DFT results

Crystal & Symmetry & observed & Theory & Result \\
\hline
BaSiN2 & Cmce & - & r²SCAN & electron effective mass m$_{e}$* along the c direction 0.80 m0; effective mass of electrons along the crystallographic a axis 1.1 m0; electron effective mass along [010] 1.1 m0 \\
Na1 Nb2 O8 W1 & #2 & - & r2SCAN+U & electron effective mass m$_{e}$* at 15° to [110] 0.59 m0; m$_{e}$* (13° from [001]) 1.1 m0; electron effective mass m$_{e}$* at 11° to [1$\bar{1}$0] 3.8 m0 \\
COS & R3m & - & r2SCAN+rVV10 & electron mass m* in the basal (ab) plane 4.0 m0; electron effective mass m$_{e}$* along the c direction 1.4 m0 \\
cesium hexatantalate (Cs$_{8}$Ta$_{6}$O$_{19}$) & #87 & - & r²SCAN & electron mass m* in the basal (ab) plane 0.81 m0; electron effective mass m$_{e}$* along the c direction 0.74 m0 \\
C6H5BrN2O2 & Pna21 & - & r2SCAN+rVV10 & effective mass of electrons along the crystallographic a axis 8.0 m0; electron effective mass m$_{e}$* along the c direction 24 m0; electron effective mass along [010] 25 m0 \\
Ce1 O4 Pu1 & #166 & - & r²SCAN & electron mass m* in the basal (ab) plane 4.0 m0; electron effective mass m$_{e}$* along the c direction 8.1 m0 \\
Ca2 Se4 Si1 & #62 & - & r2SCAN+rVV10 & electron effective mass along [010] 0.60 m0; electron effective mass m$_{e}$* along the c direction 0.74 m0; effective mass of electrons along the crystallographic a axis 4.2 m0 \\
Ba1 Mn1 O8 P2 & #147 & - & r2SCAN+U & electron mass m* in the basal (ab) plane 21 m0; electron effective mass m$_{e}$* along the c direction 46 m0 \\
4H-silicon carbide & - & electron mass 0.42 m_e (4H, in the basal plane, 298 K), electron mass 0.33 m_e (4H, along c, 298 K) & r²SCAN & electron mass m* in the basal (ab) plane 0.38 m0; electron effective mass m$_{e}$* along the c direction 0.34 m0 \\
alpha-scandium oxyhydroxide & #62 & - & r²SCAN & electron effective mass along [010] 1.8 m0; effective mass of electrons along the crystallographic a axis 2.9 m0; electron effective mass m$_{e}$* along the c direction 3.5 m0 \\
Li$_{2}$S$_{2}$O$_{6}$·2H$_{2}$O & #62 & - & r2SCAN+rVV10 & effective mass of electrons along the crystallographic a axis 1.6 m0; electron effective mass along [010] 1.6 m0 \\
N5 Nd1 Pr4 & #79 & - & r²SCAN & electron mass m* in the basal (ab) plane 0.074 m0; electron effective mass m$_{e}$* along the c direction 1.3 m0 \\
O8 Pm1 Rb1 Se2 & #147 & - & r²SCAN & electron mass m* in the basal (ab) plane 0.60 m0; electron effective mass m$_{e}$* along the c direction 0.66 m0 \\
Rb2NaCrOF5 & Fmm2 & - & r2SCAN+U & effective mass of electrons along the crystallographic a axis 7.2 m0; electron effective mass along [010] 8.2 m0; electron effective mass m$_{e}$* along the c direction 16 m0 \\
Ca2 Ho1 O6 Ta1 & #14 & - & r²SCAN & electron effective mass along [010] 0.95 m0; conduction-band effective mass at 12° from the normal to the (001) plane 1.0 m0; electron effective mass along a direction 12° from [100] 1.3 m0 \\
Ca1 Li2 S4 Th1 & #10 & - & r²SCAN & electron effective mass m$_{e}$* at 2° to [101] 0.52 m0; electron effective mass along [010] 0.66 m0; effective mass of electrons in the [10$\bar{1}$] direction 2.6 m0 \\
Sc2O3 & R-3c & - & r²SCAN & electron mass m* in the basal (ab) plane 1.6 m0; electron effective mass m$_{e}$* along the c direction 4.4 m0 \\
Ca2 N3 Nb1 & #36 & - & r²SCAN & electron effective mass m$_{e}$* along the c direction 0.78 m0; effective mass of electrons along the crystallographic a axis 2.0 m0; electron effective mass along [010] 2.1 m0 \\
stringhamite (CaCuSiO$_{4}$·H$_{2}$O) & - & - & r²SCAN & electron effective mass m$_{e}$* at 13° to [101] 7.9 m0; electron effective mass m$_{e}$* at 16° to [10$\bar{1}$] 41 m0 \\
C$_{6}$H$_{16}$CaN$_{14}$O$_{10}$ & #2 & - & r2SCAN+rVV10 & electron effective mass m$_{e}$* at 30° to [111] 15 m0 \\
Ac2 Li3 Se6 Y1 & #12 & - & r2SCAN+rVV10 & conduction-band effective mass at 9° from the normal to the (001) plane 0.45 m0; electron effective mass along a direction 9° from [100] 0.63 m0; electron effective mass along [010] 0.65 m0 \\
F3 In1 Mg1 & #12 & - & r2SCAN+rVV10 & electron effective mass along [010] 0.30 m0; effective mass of electrons normal to the (100) plane 1.9 m0; electron effective mass m$_{e}$* along the c direction 3.8 m0 \\
O6 Pb2 Sb1 Tm1 & #12 & - & r²SCAN & m$_{e}$* (2° from a*) 0.24 m0; electron effective mass along [010] 0.42 m0; m$_{e}$* (2° from [001]) 0.61 m0 \\
C$_{3}$H$_{6}$P$_{2}$O$_{3}$ & #31 & - & r2SCAN+rVV10 & electron effective mass m$_{e}$* along the c direction 2.1 m0; effective mass of electrons along the crystallographic a axis 2.9 m0; electron effective mass along [010] 3.1 m0 \\
HgCdCl4 & C2/m & - & r2SCAN+rVV10 & electron effective mass along [010] 0.40 m0; m$_{e}$* (20° from [001]) 0.41 m0; m$_{e}$* (20° from a*) 0.55 m0 \\
RbHg2O2 & P-1 & - & r²SCAN & m$_{e}$* (19° from [001]) 0.50 m0; electron effective mass along a direction 12° from [100] 0.76 m0; effective mass of electrons (22° from the normal to the a–c plane) 4.6 m0 \\
Eu$_{2}$(C$_{2}$O$_{4}$)(HPO$_{3}$)$_{2}$·4H$_{2}$O & #2 & - & r²SCAN & electron effective mass m$_{e}$* at 5° to [101] 8.5 m0; effective mass of electrons (10° from the normal to the a–c plane) 26 m0 \\
Ni1 Rb2 S4 W1 & #70 & - & r2SCAN+rVV10 & effective mass of electrons along the crystallographic a axis 1.5 m0; electron effective mass along [010] 1.5 m0; electron effective mass m$_{e}$* along the c direction 2.7 m0 \\
C$_{8}$H$_{5}$CoKO$_{5}$ & #15 & - & r2SCAN+rVV10 & electron effective mass along a direction 9° from [100] 10 m0; conduction-band effective mass at 9° from the normal to the (001) plane 15 m0; electron effective mass along [010] 25 m0 \\
Cu1 S1 Sr1 Te2 Y1 & #63 & - & r2SCAN+rVV10 & effective mass of electrons along the crystallographic a axis 0.30 m0; electron effective mass along [010] 0.57 m0; electron effective mass m$_{e}$* along the c direction 0.77 m0 \\
MnMoF6 & R-3 & - & r2SCAN+U & electron effective mass m$_{e}$* along the c direction 15 m0 \\
O4 Se3 Y4 & #38 & - & r²SCAN & effective mass of electrons along the crystallographic a axis 0.080 m0; electron effective mass along [010] 1.9 m0; electron effective mass m$_{e}$* along the c direction 6.3 m0 \\